Computed values

crystal, symmetry, system, functional, remark, quadrupole coupling eQVzz/h of ⁹¹Zr [MHz]
monoclinic ZrO2, P21/c, "Ni on Zr's site, charge -1, spin 1/2, about C1 symmetry, nucleus: Zr with 7 O at 2.05 to 2.30 Å, 3.8 Å from the atom with the most spin", DD-PBE0 on HSE06 geometries, not checked against measurements, -27.9